Computed values

With detailed balance with unit sticking on r2SCAN+rVV10//rev-vdW-DF2, we obtain for SiF2I2/ZrSi2(021) (c < a < b setting, Si-terminated) (remark: the same calculation in rev-vdW-DF2 missed its lab check on binding energies; some starts fell apart, so it may be short-lived) a log10 of the desorption rate constant in s⁻¹ (200 °C) of 11.5, a log10 of the desorption rate constant in s⁻¹ (300 °C) of 12.4 and a log10 of the desorption rate constant in s⁻¹ (400 °C) of 12.9.
With detailed balance with unit sticking on optB88-vdW//rev-vdW-DF2, we obtain for Cu(hfac)(cod) adsorbed on Al/Cu-terminated η2-CuAl(001) (axes b < c < a) (cod: 1,5-cyclooctadiene, hfac: hexafluoroacetylacetonate) (remark: the same calculation in rev-vdW-DF2 missed its lab check on binding energies; an adsorbed state has a lower form, perhaps behind a barrier; some starts fell apart, so it may be short-lived) a log10 of the desorption rate constant in s⁻¹ (200 °C) of -18.6, a log10 of the desorption rate constant in s⁻¹ (300 °C) of -11.9 and a log10 of the desorption rate constant in s⁻¹ (400 °C) of -7.3.
Calculations on Al(C2H5)2(EtCp) adsorbed on Al/Ru-terminated RuAl(110) with detailed balance with unit sticking on rev-vdW-DF2 (remark: this method missed its lab check on binding energies; an adsorbate's ring lies on the surface, and has nearly left its metal) yield a log10 of the desorption rate constant in s⁻¹ (200 °C) of -14.2, a log10 of the desorption rate constant in s⁻¹ (300 °C) of -7.9 and a log10 of the desorption rate constant in s⁻¹ (400 °C) of -3.5.
With detailed balance with unit sticking on r2SCAN+rVV10//rev-vdW-DF2, we obtain for the CH2CO adsorbate on a Ni/Si-terminated NiSi(010) slab (bulk axes b < a < c) (remark: the same calculation in rev-vdW-DF2 missed its lab check on binding energies) a log10 of the desorption rate constant in s⁻¹ (200 °C) of -12.2, a log10 of the desorption rate constant in s⁻¹ (300 °C) of -6.9 and a log10 of the desorption rate constant in s⁻¹ (400 °C) of -3.2.
Calculations on Ni(iPr-amd)2 adsorbed on Al-terminated Ni2Al3(10-11) (iPr-amd: N,N'-diisopropylacetamidinate) with detailed balance with unit sticking on RPBE//rev-vdW-DF2 (remark: the same calculation in rev-vdW-DF2 missed its lab check on binding energies; some starts fell apart, so it may be short-lived) yield a log10 of the desorption rate constant in s⁻¹ (200 °C) of 0.9, a log10 of the desorption rate constant in s⁻¹ (300 °C) of 4.7 and a log10 of the desorption rate constant in s⁻¹ (400 °C) of 7.3.
With detailed balance with unit sticking on rev-vdW-DF2, we obtain for Ni(CO)4 surface species on a NiAl(100) slab with aluminum termination (remark: this method missed its lab check on binding energies; some starts fell apart, so it may be short-lived) a log10 of the desorption rate constant in s⁻¹ (200 °C) of -3.7, a log10 of the desorption rate constant in s⁻¹ (300 °C) of 0.2 and a log10 of the desorption rate constant in s⁻¹ (400 °C) of 2.9.
With detailed balance with unit sticking on optB88-vdW//rev-vdW-DF2, we obtain for SiClF3 adsorbed on the Co/Si-terminated CoSi2(110) surface (remark: the same calculation in rev-vdW-DF2 missed its lab check on binding energies) a log10 of the desorption rate constant in s⁻¹ (200 °C) of 12.2, a log10 of the desorption rate constant in s⁻¹ (300 °C) of 12.7 and a log10 of the desorption rate constant in s⁻¹ (400 °C) of 13.0.
Calculations on AlHBr2 adsorbed on Al-terminated D023-ZrAl3(110) with detailed balance with unit sticking on optB88-vdW//rev-vdW-DF2 (remark: the same calculation in rev-vdW-DF2 missed its lab check on binding energies) yield a log10 of the desorption rate constant in s⁻¹ (200 °C) of -6.4, a log10 of the desorption rate constant in s⁻¹ (300 °C) of -2.4 and a log10 of the desorption rate constant in s⁻¹ (400 °C) of 0.5.
With detailed balance with unit sticking on optB88-vdW//rev-vdW-DF2, we obtain for Ru(Me-amd)2(CO)2 adsorbed on Ru(0001) (Me-amd: N,N'-dimethylacetamidinate) (remark: the same calculation in rev-vdW-DF2 missed its lab check on binding energies) a log10 of the desorption rate constant in s⁻¹ (200 °C) of -24.2, a log10 of the desorption rate constant in s⁻¹ (300 °C) of -15.6 and a log10 of the desorption rate constant in s⁻¹ (400 °C) of -9.6.
With detailed balance with unit sticking on optB88-vdW//rev-vdW-DF2, we obtain for cyclo[C(CH3)CH2CH2CH2CH]* on Hf/N-terminated HfN(100) (remark: the same calculation in rev-vdW-DF2 missed its lab check on binding energies) a log10 of the desorption rate constant in s⁻¹ (200 °C) of 4.5, a log10 of the desorption rate constant in s⁻¹ (300 °C) of 6.8 and a log10 of the desorption rate constant in s⁻¹ (400 °C) of 8.5.
Calculations on SiHCl3* on Rh(100) with detailed balance with unit sticking on optB88-vdW//rev-vdW-DF2 (remark: the same calculation in rev-vdW-DF2 missed its lab check on binding energies; some starts fell apart, so it may be short-lived) yield a log10 of the desorption rate constant in s⁻¹ (200 °C) of 9.1, a log10 of the desorption rate constant in s⁻¹ (300 °C) of 10.2 and a log10 of the desorption rate constant in s⁻¹ (400 °C) of 10.9.
Calculations on SiCl3I on a tetragonal MoSi2(110) surface terminated by both Mo and Si atoms with detailed balance with unit sticking on RPBE//rev-vdW-DF2 (remark: the same calculation in rev-vdW-DF2 missed its lab check on binding energies) yield a log10 of the desorption rate constant in s⁻¹ (200 °C) of 9.2, a log10 of the desorption rate constant in s⁻¹ (300 °C) of 10.5 and a log10 of the desorption rate constant in s⁻¹ (400 °C) of 11.3.
With detailed balance with unit sticking on rev-vdW-DF2, we obtain for the HBr adsorbate on a Si/Ti-terminated (131) slab of C54-type TiSi2 (bulk axes a < b < c) (remark: this method missed its lab check on binding energies; some starts fell apart, so it may be short-lived) a log10 of the desorption rate constant in s⁻¹ (200 °C) of 7.7, a log10 of the desorption rate constant in s⁻¹ (300 °C) of 8.8 and a log10 of the desorption rate constant in s⁻¹ (400 °C) of 9.6.
Calculations on CH3NCH2* on Pt(111) with detailed balance with unit sticking on rev-vdW-DF2 (remark: this method missed its lab check on binding energies) yield a log10 of the desorption rate constant in s⁻¹ (200 °C) of 1.8, a log10 of the desorption rate constant in s⁻¹ (300 °C) of 4.7 and a log10 of the desorption rate constant in s⁻¹ (400 °C) of 6.7.
Calculations on NO(ads) on HfSi(210) (Si-term., b < c < a) with detailed balance with unit sticking on RPBE//rev-vdW-DF2 (remark: the same calculation in rev-vdW-DF2 missed its lab check on binding energies) yield a log10 of the desorption rate constant in s⁻¹ (200 °C) of -9.1, a log10 of the desorption rate constant in s⁻¹ (300 °C) of -4.6 and a log10 of the desorption rate constant in s⁻¹ (400 °C) of -1.4.
With detailed balance with unit sticking on optB88-vdW//rev-vdW-DF2, we obtain for SiCl4* on Ni(111) (remark: the same calculation in rev-vdW-DF2 missed its lab check on binding energies) a log10 of the desorption rate constant in s⁻¹ (200 °C) of 10.2, a log10 of the desorption rate constant in s⁻¹ (300 °C) of 11.0 and a log10 of the desorption rate constant in s⁻¹ (400 °C) of 11.6.
Calculations on Ir(cod)Cp adsorbed on Ir(211) (cod: 1,5-cyclooctadiene) with detailed balance with unit sticking on optB88-vdW//rev-vdW-DF2 (remark: the same calculation in rev-vdW-DF2 missed its lab check on binding energies; an adsorbate's ring lies on the surface, and has nearly left its metal) yield a log10 of the desorption rate constant in s⁻¹ (200 °C) of -22.7, a log10 of the desorption rate constant in s⁻¹ (300 °C) of -15.4 and a log10 of the desorption rate constant in s⁻¹ (400 °C) of -10.3.
Calculations on CF2CCHCCF adsorbed on Al/Cu-terminated θ-CuAl2(101) with detailed balance with unit sticking on r2SCAN+rVV10//rev-vdW-DF2 (remark: the same calculation in rev-vdW-DF2 missed its lab check on binding energies) yield a log10 of the desorption rate constant in s⁻¹ (200 °C) of -23.9, a log10 of the desorption rate constant in s⁻¹ (300 °C) of -16.2 and a log10 of the desorption rate constant in s⁻¹ (400 °C) of -10.8.
Calculations on SiBr2I2 adsorbed on Si-terminated Mo5Si3(110) with detailed balance with unit sticking on rev-vdW-DF2 (remark: this method missed its lab check on binding energies) yield a log10 of the desorption rate constant in s⁻¹ (200 °C) of -7.9, a log10 of the desorption rate constant in s⁻¹ (300 °C) of -3.5 and a log10 of the desorption rate constant in s⁻¹ (400 °C) of -0.4.
With detailed balance with unit sticking on r2SCAN+rVV10//rev-vdW-DF2, we obtain for Al(N(CH3)2)2(Me-amd) adsorbed on Al/Sc-terminated Al3Sc(111) (Me-amd: N,N'-dimethylacetamidinate) (remark: the same calculation in rev-vdW-DF2 missed its lab check on binding energies) a log10 of the desorption rate constant in s⁻¹ (200 °C) of 1.3.
Calculations on Ta(CH3O)5 on N-terminated ε-TaN(10-11) with detailed balance with unit sticking on rev-vdW-DF2 (remark: this method missed its lab check on binding energies; some starts fell apart, so it may be short-lived) yield a log10 of the desorption rate constant in s⁻¹ (200 °C) of -25.8, a log10 of the desorption rate constant in s⁻¹ (300 °C) of -17.4 and a log10 of the desorption rate constant in s⁻¹ (400 °C) of -11.6.